Calculated properties

Calculations on the reaction SiF3CH3* → SiF2CH3* + F* on Si-terminated CoSi2(111) with rev-vdW-DF2 (remark: this method missed its lab check) yield an Ea from the adsorbed reactant of 1.12 eV and an energy of the activated complex relative to the reactant in the gas phase of 0.85 eV.
With r2SCAN-D4//ωB97X-D3(BJ), we obtain for the loss of F⁻ from TaF(NH2) on gas-phase electron attachment to leave neutral Ta(NH2) (remark: not checked against measurements; a ground state's spin is unsure) a thermodynamic threshold (T = 0 K) of 3.36 eV.
With PBE0-D3(BJ)//ωB97X-D3(BJ), we obtain for the gas-phase dissociative ionization e⁻ + Fe(CO)4(NCMe) → Fe(CO)3(NCMe)⁺ + CO + 2 e⁻ (NCMe: acetonitrile) (remark: not checked against measurements; the double hybrid and the other functionals disagree; a ground state's spin is unsure) a thermodynamic threshold (T = 0 K) of 7.40 eV.
Calculations on an unsupported 3-cation-layer slab model of the rutile (P42/mnm) SnO2 (001) surface (without adsorbed species) with HSE06 on r2SCAN+rVV10 geometries (remark: not checked against measurements) yield a surface energy σ (mean of both faces) of 2.21 J m⁻², an energy with the rutile-structured bulk (P42/mnm) taken as zero of 2072.2 meV per cation and a magnitude of the vacuum-level offset between the two faces of 0.00 eV.
Calculations on a C atom (in C4CrO4; bonded to O and Cr; one of 2 alike) of reacted Cr(CO)6 (split into C4CrO4 (on Ru) and 2 × CO (on Ru)) on adsorbate-free Ru(0001) (at a coverage of 0.99/nm²) with PBEsol ΔSCF on r2SCAN+rVV10 geometries (remark: its lab check passed, but had no case like this; other products may be lower) yield a C 1s binding energy (referenced to the Fermi level, calibrated to one measured line) of 285.36 eV.
Calculations on the (10-13) TB in WC-type TaN with r2SCAN (remark: not checked against measurements) yield a work of separation of 4.47 J m⁻².
With r2SCAN+rVV10, we obtain for wurtzite GaN with Ca on 25% of the cation sites and Ta on 12.5% of the cation sites (stress-free, one quasi-random Ga30Ca12Ta6N48 cell) a N effective coordination number of 3.4 and an average bond length lav of N of 1.987 Å.
Calculations on adsorbed HCl + adsorbed O → adsorbed OH + adsorbed Cl over Mo(321) with rev-vdW-DF2 (remark: this method missed its lab check; a lower minimum lies just before the saddle; no saddle was found on the path; the top lies below the separated reactants or products) yield an energy barrier of the proposed pathway from the isolated adsorbed reactants of -0.10 eV.
Calculations on peracetic acid-mediated oxidation of the Ge–H bond of GeH(SiH3)(OH)-H (a molecular model of SiGe) in water (one-step oxidation, [etchant] = 1 M, 3 extra explicit H2O) with PBE0-D3(BJ)/SMD//B3LYP-D4 (remark: this method missed its lab check; the change with temperature is unreliable; B3LYP-D4 and ωB97M-V disagree, so the saddle may be misplaced; ωB97M-V's barriers for Ge and SiGe are far above those from measured etch rates) yield a log10 of the Eyring rate constant per bond (s⁻¹) at 80 °C and 1 M etchant of -2.1.
With r2SCAN+rVV10, we obtain for the reaction O-[C3H9Si]* + MoCl5 → O-MoCl4* + [C3H9Si]Cl at a full inhibitor layer of (dimethylamino)trimethylsilane (bound by SiMe3(NMe2) + H* → SiC3H9* + C2H7N; 3.4 per nm²) on amorphous TiO2 with 4.1 OH per nm² (1.46 nm² cell) (remark: a surface atom is drawn up, over an unknown barrier; an unconfirmed saddle; one patch of a glass that a learned potential made; other bonds change too) a Si–Cl distance of the forming or breaking bond in the activated complex of 2.47 Å, a Mo–O distance of the forming or breaking bond in the activated complex of 1.74 Å, a Si–O distance of the forming or breaking bond in the activated complex of 1.94 Å and a Mo–Cl distance of the forming or breaking bond in the activated complex of 2.53 Å.
With LAK on r2SCAN geometries, we obtain for an O atom (bonded to 1 In, 1 Ga and 2 Zn; 2.58 Å from the defect) at an O vacancy holding two H (charge 0; as two H on metals; the missing O was bonded to 1 Ga and 3 Zn; nearest metals Ga at 1.8 Å, Zn at 2.0 Å, Zn at 2.2 Å, Zn at 2.2 Å and Ga at 3.0 Å) in amorphous In-Ga-Zn oxide (In:Ga:Zn = 1:3:2) (remark: such values missed their lab check; a learned potential made the glass; the sign means little, as η is near 1) a C_Q (e²qQ/h) of ¹⁷O of -3.13 MHz.
Calculations on atomic H adsorbed on hydroxylated monoclinic ZrO2(-111), with 2.3 terminal OH, 2.3 bridging OH and 2.3 H2O per nm² (surface coverage 0.75 /nm²) with rev-vdW-DF2//r2SCAN+rVV10 (remark: not checked against measurements) yield an electronic adsorption energy ΔE_ads, exothermic negative of -0.90 eV and an adsorption energy referenced to half a gas-phase H2 molecule of 1.53 eV.
With PBEsol ΔSCF on HSE06 geometries, we obtain for a C atom (bonded to 3 Si at 1.82 to 1.85 Å and 1 Al at 2.33 Å; 0.0 Å from the defect's centre; 0.9 Å into the 4H-SiC from the interface at the C face (000-1) of 4H-SiC) at a C dangling bond (backed by three Si) (charge -1; 0.9 Å into the 4H-SiC from the interface at the C face (000-1) of 4H-SiC) in a stack of Al2O3 on (0001)-oriented SiC (4H polytype) (remark: atoms' shifts narrowly missed their lab check; one small model of the interface) a shift in the carbon 1s core-electron binding energy from its mean inside the pristine 4H-SiC of -1.13 eV, a C 1s core-level shift in the initial-state approximation, relative to the average for atoms inside the 4H-SiC in the absence of the defect of -1.09 eV and a core-hole relaxation contribution to the C 1s chemical shift vs. the defect-free 4H-SiC interior average of -0.04 eV.
Calculations on the decomposition of surface-bound C2H6 to 2 surface-bound CH3 fragments on aluminum/cobalt-terminated CoAl(110) with harmonic transition-state theory on rev-vdW-DF2 (remark: this method missed its lab check on barriers; only an estimate, as no saddle converged) yield a 200 °C forward rate constant, log10(k/s⁻¹) of -11.6, a 300 °C forward rate constant, log10(k/s⁻¹) of -7.6, a 400 °C forward rate constant, log10(k/s⁻¹) of -4.8, a log10 kb (s⁻¹ per site, unit coverages) at 300 °C of -8.5 and a log10 of the reactive sticking coefficient at 300 °C of -19.8.
Calculations on Y-substituted ZnO (P63mc, Zn-site dopant fraction 2.78%, dopant concentration 1.2×10²¹ cm⁻³) (periodically doped with neutral impurities, r2SCAN cell parameters from before doping, excluding SOC) with TASK on r2SCAN geometries (remark: not checked against measurements) yield an electron Fermi energy referenced to the conduction band edge of 1.124 eV.
Calculations on Sn migration by the vacancy mechanism in monoclinic HfO2 (P21/c) (path: the lowest for long-range travel along one line, on Hf's site, paired with a vacancy of Hf, charge -4) with HSE06 (remark: a rival form or path lies close; not checked against measurements) yield a lowest eigenvalue of the saddle-point elastic dipole tensor relative to the orientation-averaged ground state (positive for lattice expansion) of -13.5 eV, a ΔP2 (ΔP1 ≤ ΔP2 ≤ ΔP3), principal values of the saddle-point elastic dipole minus the orientation-averaged ground-state dipole, positive = expansive of -1.0 eV and a max. principal value of the migration dipole tensor, transition state minus orientational average of the ground state (> 0 for expansion) of 15.8 eV.
Calculations on Al on Si's site next to interstitial O in β-Si3N4 (P63/m) (in its lowest form at each charge) with HSE06 (remark: not checked against measurements) yield a donor level (0/+1) above Ev of 0.06 eV, a rate of change with pressure of ET − EV for the (+1/0) level of -3 meV/GPa and a shift per unit pressure of the (+1/0) trap depth measured from the conduction band edge, EC − ET of 17 meV/GPa.
With r2SCAN+rVV10, we obtain for a free-standing (110) slab of polar orthorhombic (Pca21) Hf0.5Zr0.5O2 with 8 cation layers (polar direction c, Hf/Zr/Hf/Zr plane sequence, each surface loses 1 O per 37 Å² cell and gains 2 F per O lost) (remark: not checked against measurements) an interlayer spacing between cation layers 1 and 2 (numbered from the surface, averaged over both faces) of 1.477 Å, an interlayer spacing between cation layers 2 and 3 (numbered from the surface, averaged over both faces) of 2.117 Å, an interlayer spacing between cation layers 3 and 4 (numbered from the surface, averaged over both faces) of 1.556 Å and an interlayer spacing between cation layers 4 and 5 (numbered from the surface, averaged over both faces) of 2.072 Å.
With r2SCAN+rVV10, we obtain for a surface Rh atom (bonded to 9 Rh, and to Br of the adsorbate; level with the adsorbate-free surface's top heavy atom; one of 3 alike) beside reacted HBr (split into Br (on Rh) and H (on Rh)) on adsorbate-free Rh(111) (at a coverage of 1.01/nm²) (remark: other products may be lower) a smallest bond length d(Rh–Rh) of 2.62 Å, a longest Rh–Rh bond of 2.77 Å and a bond length between surface Rh and adsorbate Br of 2.53 Å.
With r2SCAN+rVV10//PBE0-D3(BJ), we obtain for the gas-phase reaction SiH3N(C(CH3)(NCH(CH3)2))(CH(CH3)2) → SiHN(C(CH3)(NCH(CH3)2))(CH(CH3)2) + H2 (remark: not checked against measurements) an enthalpy change for the reaction at 298 K of 104.5 kJ/mol.
Calculations on the H_i–V_Ga center in monoclinic Ga2O3 (charge -1, spin 1/2, on the Ga site with 4 O at a mean 1.84 Å, about Cs symmetry, nucleus: O with 4 Ga at 1.87 to 2.09 Å, 2.74 Å from the atom with the most spin, mean of 2 alike) with HSE06 yield a smallest-magnitude principal value of the ¹⁷O hyperfine tensor of 0.45 MHz, a principal component of A(¹⁷O) with the second-largest magnitude of 0.57 MHz, a ¹⁷O HFC principal value Aii (greatest in magnitude) of -13.9 MHz and an A_iso^core(¹⁷O) of 3.72 MHz.
With PBEsol, we obtain for Ti on Ta's site in Ta (Im-3m) (remark: this method missed its lab check) a ΔE^f (hydrostatic, ΔV/V0 = -1.5%) of -25 meV, a ΔE^f (hydrostatic, ΔV/V0 = +1.5%) of 21 meV, a ΔEf at -2% biaxial strain in the (110) plane of -46 meV, a ΔEf at +2% biaxial strain in the (110) plane of 15 meV, a change in defect formation energy at -1% strain under uniaxial stress along [100] of -6 meV and a change in defect formation energy at +1% strain under uniaxial stress along [100] of 3 meV.
With ωB97M-V/SMD//B3LYP-D4 with no outer waters, we obtain for the aqueous [Ta(C4H5NO4)(OH)3] complex (distorted octahedral, singlet, ligand bound by 1 amine N and 2 carboxyl O; ligand, in any protonation state: iminodiacetate) a HOMO energy of -10.513 eV, a lowest unoccupied molecular orbital (LUMO) energy (state may be diffuse) of 0.636 eV, an implicit solvation energy of -161.2 kJ/mol and a total dipole moment of 11.28 D.
Calculations on Si-doped wurtzite AlN with Si on 6.25% of cation sites and charge-compensating vacancies on 2.08% of cation sites ((0001) film, 0% biaxial strain, one Al44Si3N48 SQS) with LDA (remark: the same calculation in r2SCAN+rVV10 missed its lab check) yield an electromechanical coupling factor kt² of 8.2 %.
Calculations on the V_Si–B complex in TiSi2 (Fddd) with PBEsol on rescaled r2SCAN geometries (remark: not checked against measurements) yield a log₁₀ cv for 50% B trapping at 100 °C (cv in vacancies per host atom) of -19.1, a log₁₀ cv for 50% B trapping at 400 °C (cv in vacancies per host atom) of -10.9 and a log₁₀ cv for 50% B trapping at 800 °C (cv in vacancies per host atom) of -7.1.
With HSE06, we obtain for the V_Si–C_Si center in zinc-blende Si0.5Ge0.5 (F-43m) (ordered alloy, charge state -1, S = 1/2, approximately Cs symmetry) (remark: the ground state is unsure; may be spin-contaminated) a total spin population on the C atoms of -0.04 electrons, a total spin population on the Ge atoms of 0.68 electrons and a total spin population on the Si atoms of 0.36 electrons.
With rev-vdW-DF2, we obtain for the transition state for diffusion of H into the Cu(110) surface (1.8 H atoms/nm², between its most stable site on the surface and that up to 2.15 Å deep) a largest shift in a host atom's position of 0.19 Å and a strain energy in the host matrix of 0.22 eV.
With PBEsol, we obtain for substitutional Si at the Al site in amorphous Al2O3 between two Ru(0001) electrodes (mixed O/Ru site (3 O, 2 Ru), 2.4 Å from the electrode's outermost plane at interface 1, 10.5×10¹³ cm⁻²) (remark: one site in one model; only its sign was checked against measurements) an electron barrier shift (positive for an increase in effective work function) of -0.25 eV.
With PBEsol ΔSCF on r2SCAN+rVV10 geometries, we obtain for a C atom (in C2H4; bonded to 2 H and C, and to Si of the surface) of reacted C2H4 (inserted into a surface Si-O bond) on dried amorphous SiO2, with strained, exposed Si and 1.4 free OH per nm² (coverage 0.69 per nm²) (remark: its lab check passed, but had no case like this; one small patch, and a learned potential made the glass; the surface is metastable, as it has a lower form; other products may be lower) a C 1s core ionization energy (relative to the vacuum level of the surface with no adsorbate, calibrated using one experimental peak) of 290.47 eV.
With HSE06, we obtain for a Hf atom (bonded to 6 O at 1.94 to 2.21 Å; 0.4 Å into the amorphous SiO2 from the SiO2/HfO2 interface nearest the channel's upper face) in a stack of HfO2/SiO2/Si(110) (remark: one small model of the interface) an IAO atomic charge of hafnium in the electronic ground state of 1.65 e.
Calculations on an O vacancy holding one H in amorphous InGaZnO4 of low density (5.53 g/cm³) (charge +1, with H bonded to Ga at 1.65 Å, In at 2.07 Å, and 2.77 Å from the nearest O) with r2SCAN (remark: a learned potential made the glass; this method's wavenumbers just missed their lab check) yield an ω_max of H (harmonic) of 1598 cm-1 and a QB(H) of -0.49 e.
With r2SCAN, we obtain for N_O in amorphous In-Zn oxide (In:Zn = 1:2) (site: O, original coordination: 2 Zn (1.96, 2.03 Å) + 2 In (2.06, 2.46 Å), Fermi level: CBM, reference states: ½N2 and ½O2) (remark: a learned potential made the glass; not checked against measurements, and a related check on crystals missed; one site in one model) a defect formation energy E^f[X^q] for q = +1 of 4.96 eV and a defect formation energy E^f[X^q] for q = -1 of 4.11 eV.